Simulation summary

crystal  system  functional  remark  result
w-AlN  Sn(Al) center, 0 charge state, S = 1/2, symmetry close to Cs  r2SCAN on HSE06 geometries  this charge is never the stable one  total aluminum spin population 0.14 electrons; total nitrogen spin population 0.60 electrons; total tin spin population 0.26 electrons
theta-Al2O3  Mg(Al)–Si(Al) complex, S = 1/2 center of charge +1 and roughly C1 symmetry, on one Al site coordinated by 4 O at 1.77 Å on average and another by 6 O at 1.93 Å on average  HSE06  HSE06, which gave the structure, may spread the hole too far  total aluminum spin population -0.01 electrons; total magnesium spin population 0.00 electrons; total oxygen spin population 1.02 electrons; total silicon spin population 0.00 electrons